loss of one H atom from adsorbed CCHCCH₂O to the Ru(101̄1) surface, leaving CCHCCHO* and H*
functional: rev-vdW-DF2
remark: this method missed its lab check
activation barrier from the adsorbed reactant: 0.42 eV

Rh adatom on Rh-terminated Pnma Rh2Si(100), most stable bulk-truncated termination
functional: RPBE
remark: not checked against measurements
effective formation energy (against the bulk, stoichiometric crystal at 300 °C): 0.42 eV

a free-standing (011) film of 8 cation layers cut from polar orthorhombic (Pca21) Hf0.5Zr0.5O2, polar axis c, Hf and Zr in alternate planes, with 2 × (OH⁻ added on the positive face and H⁺ added on the negative face) per 37 Å² cell
functional: r2SCAN+rVV10
remark: not checked against measurements
polar displacement in the film's middle as a share of the bulk's (along the bulk's direction): 193 %
polar displacement of the cations relative to the anions in the film's middle (in-plane magnitude): 0.386 Å
polar displacement of the cations relative to the anions in the film's middle (toward the positive face): 0.403 Å

a free-standing (-101) film of 8 cation layers cut from monoclinic (P21/c) HfO2, with 3 × (O replaced by NH) on each face per 35 Å² cell
functional: HSE06 on r2SCAN+rVV10 geometries
remark: this method missed its lab check; sensitive to the arrangement of H; the k-mesh can miss a band edge
ionisation energy (from the bulk band edge, mean of both faces): 6.08 eV

(Al_Hf, V_O) defect pair at the 180° domain wall parallel to (100) in the polar orthorhombic Pca2₁ phase of HfO₂, same tetragonal distortion in both domains, no polar-layer offset, q = +1, complex at nonpolar parent coordinates (0, 0, 0) and (0.25, -0.25, -0.25), 3-coordinate O site, 51 Å² of DW per complex, DW motion without O leaving its cation tetrahedron
functional: PBEsol on r2SCAN+rVV10 geometries
remark: not checked against measurements; depends on the cell's width
barrier for the same area of wall without the defect: 0.321 eV

non-crystalline SiO₂ with 4.1 surface OH groups per square nanometer, reaction [C2F3O2]* + MoO2Cl2 → Cl* + [C2F3O2]MoO2Cl at a full inhibitor layer of CF3COOH (bound by CF3COOH + OH* → C2O2F3* + H2O; 3.4 per nm²), less one molecule per cell,, 1.45 nm² of surface per supercell
functional: HSE06-D3(BJ)//r2SCAN+rVV10
remark: not checked against measurements; one patch of a glass that a learned potential made; the slab has a lower form
reaction energy (from the separated reactants to the adsorbed products): 0.06 eV
reaction energy (from the separated reactants to the separated products): 0.43 eV

amorphous InGaZnO4 of low density (4.75 g/cm³), In atom (neighbours O at 2.13, 2.14, 2.14, 2.23 and 2.29 Å; H at 1.90 Å; nearest metal Zn at 2.99 Å; 1.9 Å from the defect) at interstitial H (charge -1; as H on metal; nearest metals In at 1.9 Å, In at 1.9 Å, Ga at 3.2 Å, Ga at 3.2 Å and Zn at 3.3 Å)
functional: LAK ΔSCF on r2SCAN geometries
remark: not checked against measurements; a learned potential made the glass; usually not the lowest form at this charge; includes a lasting rearrangement of the glass; without the cell's charged background, about 0.2 eV higher per unit of positive charge
core-level In 3d binding-energy shift (relative to its element's mean in the defect-free film): -0.30 eV

one adsorbed Rh atom at a B-type step (triangular microfacet) of Rh(111) with an alternating Rh–Bi step edge
functional: transition-state theory on RPBE with PBEsol's prefactor
remark: the same calculation in r2SCAN+rVV10 missed its lab check on barriers; the added element's arrangement is assumed
rate per path of hopping on the terrace (25 °C): 3.1e+09 s⁻¹
rate per path of hopping on the terrace (100 °C): 1.2e+10 s⁻¹
rate per path of hopping on the terrace (250 °C): 5.1e+10 s⁻¹

amorphous multicomponent oxide with In, Ga and Zn cations in a mole ratio of 2:2:1, Zn atom (bonded to 5 O; 3.27 Å from the defect) at interstitial H (charge -1; as a hydroxyl; nearest metals Zn at 2.5 Å, In at 2.7 Å, Zn at 2.7 Å, In at 3.0 Å and Ga at 3.1 Å)
functional: r2SCAN
remark: such values missed their lab check; a learned potential made the glass; metals trap two of the electrons, and in HSE06 such forms are almost never as stable as charge +1; the sign means little, as η is near 1
quadrupole coupling C_Q of ⁶⁷Zn: 18.6 MHz
field-gradient asymmetry η: 0.90

amorphous Si₃N₄ with 4.3×10¹⁴ cm⁻² NH₂ and 4.3×10¹⁴ cm⁻² NH, reaction [C7H5O2]* + Ru(tmm)(CO)3 → [C7H5O2]Ru(tmm)(CO)2* + CO (Ru(tmm)(CO)3 = tricarbonyl(trimethylenemethane)ruthenium) at a full inhibitor layer of benzoic acid (bound by PhCOOH + NH2* → C7H5O2* + NH3; 4.3 per nm²), at a gas pressure of 10 Pa, in a 1.16 nm² simulation cell
functional: transition-state theory on ωB97M-V//r2SCAN+rVV10
remark: not checked against measurements; from a constrained structure, not a true saddle; its edge-sharing tetrahedra may be unusually reactive; one patch of a glass that a learned potential made; the slab has a lower form; with estimated vibrations
log10 of the rate constant of the reaction from the adsorbed state in s⁻¹ (250 °C): -38.4

gas-phase reaction Si(OCH3)3(CH2CH2CH3) + SiF(OSiH3)3 → SiF(OCH3)2(CH2CH2CH3) + Si(OCH3)(OSiH3)3, second reactant: a molecular model of a fluoride; surface modeled: silica
functional: ωB97M-V//ωB97X-D3(BJ)
remark: not checked against measurements
reaction enthalpy at 298 K: -9.3 kJ/mol
Gibbs energy of reaction at 100 °C and 1 bar: -16.8 kJ/mol
Gibbs energy of reaction at 200 °C and 1 bar: -18.2 kJ/mol
Gibbs energy of reaction at 300 °C and 1 bar: -19.5 kJ/mol
Gibbs energy of reaction at 400 °C and 1 bar: -20.7 kJ/mol

the reaction CHCHC(CHC)CHCH* + O* → CHCHC(CHC)CHC* + OH* on Co(0001)
functional: optB88-vdW//rev-vdW-DF2
remark: the same calculation in rev-vdW-DF2 missed its lab check
activation barrier from the separately adsorbed reactants: 1.33 eV

B–Rb pair (neutral atoms, isolated), lowest-energy state found, zero impact parameter, as a function of c.m. collision energy
functional: scalar-relativistic CCSD(T)
remark: not checked against measurements
distance of closest approach (at 1000 eV): 0.369 Å
distance of closest approach (at 3000 eV): 0.221 Å

cleavage of fluorine from surface-bound CH₃F, with CH₃ and F both staying adsorbed, on tetragonal WSi₂(112) terminated by silicon
functional: optB88-vdW//rev-vdW-DF2
remark: not checked against measurements
reaction energy (each species adsorbed separately): -3.11 eV

an As vacancy near the interface of Al2O3 on cation-terminated In0.5Ga0.5As(001), 4.8 Å into the In0.5Ga0.5As from interface 2, the lower cation-terminated (001) face of In0.5Ga0.5As against Al2O3, at a site bonded to 2 Ga + 2 In
functional: r2SCAN
remark: one site in one model; includes a wider rearrangement of the stack; the same calculation in HSE06 missed its lab check
effective correlation energy U (charge -1): 0.61 eV

Y_Si in the Ru(0001)/a-SiO₂/Ru(0001) stack with 1.1 excess O per nm², at interface 1, 2.6 Å from the electrode's outer plane, bonded to 4 O, 10.5×10¹³ per cm²
functional: PBEsol
remark: one site in one model
number of Bader electrons that the electrode gains from the defect: -0.24
Bader charge of the Y atom: 2.11 e

bare Pt(111), reaction SiMe3(NMe2) → C5H14NSi* + H* (by C-H scission; SiMe3(NMe2) = (dimethylamino)trimethylsilane), 1.07 nm² cell
functional: RPBE//r2SCAN+rVV10
remark: not checked against measurements; its electronic state is in doubt
reaction energy (from the separated reactants to the adsorbed products): 0.59 eV

bulk LaF₃ crystal (P-3c1), etch reaction LaF3(s) + 3 HNMe2(g) → La(NMe2)3(g) + 3 HF(g)
functional: RPBE//r2SCAN+rVV10
remark: only r2SCAN+rVV10 has a lab check's verdict
overall reaction energy per atom removed: 7.15 eV

free Sn⁰ atom, lowest-energy spin-unrestricted solution found
functional: scalar-relativistic r2SCAN
net number of unpaired spins: 2
highest occupied orbital energy: -4.41 eV

bare RuAl(110), C atom (bonded to 3 H and N; one of 6 alike) of intact adsorbed SiH(NMe2)3, coverage 1.00 per nm²
functional: RPBE ΔSCF on r2SCAN+rVV10 geometries
remark: its lab check passed, but had no case like this; at best metastable, as a reacted form is lower; the hole is probably overscreened in this small cell
core-level C 1s binding energy (from the Fermi level, calibrated to one measured line): 285.99 eV

H-covered Ge(001)-2×1, reaction C (second layer) + Ge (top layer) → C (top layer) + Ge (second layer) (direct exchange between the top two layers; the two bonded atoms swap places directly, with no adatom or vacancy to help), slab model with a 2.56 nm² lateral cell
functional: rev-vdW-DF2//r2SCAN+rVV10
remark: not checked against measurements; a structure isn't fully relaxed; the path was followed in a higher electronic state
activation barrier: 2.48 eV
reverse barrier: 3.30 eV
overall barrier (largest rise from any state to a later one): 2.63 eV

amorphous Ga₂O₃ (a-Ga₂O₃), O atom (bonded to 3 Ga at 1.87 to 1.89 Å), no defects, quench #1
functional: r2SCAN
remark: such values missed their lab check; a learned potential made the glass
quadrupole coupling C_Q of ¹⁷O: 6.38 MHz
field-gradient asymmetry η: 0.34

gas-phase reaction Sr(mmp)2 → Sr(mmp) + mmp, mmp: 1-methoxy-2-methyl-2-propoxo
functional: a collision-limit estimate on CCSD(T)//PBE0-D3(BJ)
remark: not checked against measurements
log10 of an upper bound on the high-pressure rate constant in s⁻¹ (200 °C): -29.2
log10 of an upper bound on the high-pressure rate constant in s⁻¹ (300 °C): -20.5
log10 of an upper bound on the high-pressure rate constant in s⁻¹ (400 °C): -14.4

cubic Al (Fm3̄m), cleavage along a (111) plane doped with Be at Al sites, Γ_Be = 3.63 nm⁻² (1 per 4 primitive 2D cells), cell charge q = 0, cleaved between atomic planes spaced by 2.30 Å
functional: r2SCAN
remark: not checked against measurements
change in the rigid work of separation per Be atom (from the pure crystal's): 0.27 eV
peak traction (in rigid separation): 14.9 GPa
relative change in the peak traction (from the pure crystal's): 9.4 %

a-Ga-Zn-O (cation ratio Ga:Zn = 5:1), Zn atom (neighbours O at 2.01, 2.04, 2.05, 2.06 and 2.12 Å; nearest metal Ga at 2.93 Å; 5.01 Å from the defect) at an O vacancy (charge +1; the missing O was bonded to 2 Ga and 1 Zn; nearest metals Ga at 1.8 Å, Zn at 2.0 Å, Ga at 2.7 Å, Ga at 3.2 Å and Ga at 3.7 Å)
functional: HSE06 on r2SCAN geometries
remark: not checked against measurements; a learned potential made the glass; the isotropic part lacks core polarization; this form is never the stable one in HSE06
isotropic ⁶⁷Zn hyperfine coupling: 10.1 MHz
principal ⁶⁷Zn hyperfine value (smallest in size): 9.6 MHz
principal ⁶⁷Zn hyperfine value (middle in size): 9.7 MHz
principal ⁶⁷Zn hyperfine value (largest in size): 10.9 MHz

dissociative attachment process e + RhF₂ → F + RhF⁻ in the gas phase
functional: CCSD(T)//ωB97X-D3(BJ)
remark: not checked against measurements; a ground state's spin is unsure
thermochemical threshold energy at 0 K: 3.14 eV

CH2N adsorbed on N/Ti-terminated TiN(100)
functional: rev-vdW-DF2
shortest bond from adsorbate N to surface Ti: 1.94 Å
longest C-H bond length within the adsorbate: 1.12 Å
C-N bond length within the adsorbate: 1.26 Å

interstitial N₂ molecule in 2:1:2 amorphous In-Ga-Zn oxide (ratio In:Ga:Zn), for E_F at the CB minimum and a reservoir of N₂ gas, at the edge of a void where it settles at charge 0 as undissociated N₂, one N having zero metal coordination and its partner attached to Zn at 2.41 Å
functional: HISS
remark: a learned potential made the glass; not checked against measurements; without dispersion; one site in one model
formation energy (charge 0): 1.33 eV

the aqueous cleavage of the Si-N bond of Si(NH2)3-N(SiH3)2 (a cluster model of silicon nitride) by water (helped by H2SO4), 3 further explicit waters, etchant at 1 mol/L, its parts already together, associative path
functional: r2SCAN-D4/SMD//B3LYP-D4
remark: this method missed its lab check
Gibbs energy of the reactant complex relative to the separated reactants (25 °C): -26.3 kJ/mol
Gibbs energy of the first transition state relative to the separated reactants (Si-O forms, 25 °C): -13.8 kJ/mol
Gibbs energy of the first intermediate relative to the separated reactants (adduct, 25 °C): -41.2 kJ/mol
Gibbs energy of the second intermediate relative to the separated reactants (adduct, 25 °C): -94.0 kJ/mol
Gibbs energy of the third transition state relative to the separated reactants (H transfer, 25 °C): -47.8 kJ/mol
Gibbs energy of the third intermediate relative to the separated reactants (adduct, 25 °C): -45.2 kJ/mol

an O vacancy near the interface of HfO2/SiO2 on Si(001), 4.5 Å into the amorphous HfO2 from interface 2, the first interface of SiO2 with HfO2, total charge 0, reaction: the O vacancy + H2 → 2 H on its cations
functional: HISS
remark: one path at one site in one model; not checked against measurements
energy of the initial state relative to the neutral site alone and H2 in the gas: -0.05 eV
energy of the transition state relative to the neutral site alone and H2 in the gas: 0.30 eV
energy of the final state relative to the neutral site alone and H2 in the gas: -1.89 eV

interstitial hydrogen in amorphous indium gallium zinc oxide (In:Ga:Zn = 2:1:3), sample average
functional: r2SCAN + transition-state theory
remark: a learned potential made the glass; the activation energy is too high, to judge by measurements
log10 of the defect's diffusivity in cm²/s (at 100 °C, Fermi level at the conduction band minimum, with trapping at charge -1): -18.3
log10 of the defect's diffusivity in cm²/s (at 200 °C, Fermi level at the conduction band minimum, with trapping at charge -1): -14.7
log10 of the defect's diffusivity in cm²/s (at 300 °C, Fermi level at the conduction band minimum, with trapping at charge -1): -12.4
log10 of the defect's diffusivity in cm²/s (at 400 °C, Fermi level at the conduction band minimum, with trapping at charge -1): -10.8

amorphous In₂O₃ (a-In₂O₃), In atom (with a share of the trapped electrons; neighbours O at 2.12, 2.12, 2.14 and 2.20 Å; nearest metal In at 3.04 Å; 2.75 Å from the defect) at interstitial H (charge -1; as a hydroxyl; nearest metals In at 2.6 Å, In at 2.7 Å, In at 2.8 Å, In at 2.9 Å and In at 2.9 Å)
functional: HSE06 on r2SCAN geometries
remark: such values missed their lab check, which had only other elements; a learned potential made the glass; it may ionize in a larger cell; metals trap two of the electrons, and in HSE06 such forms are almost never as stable as charge +1; includes a lasting rearrangement of the glass; the sign means little, as η is near 1
quadrupole coupling C_Q of ¹¹⁵In: -122 MHz
field-gradient asymmetry η: 0.84